Computed values

SrN3I in P21/m
functional: r²SCAN
computed smallest direct gap: 3.444 eV

Zn2MgAs2 in P-3m1
functional: evGW0@r²SCAN
computed band gap: 0.71 eV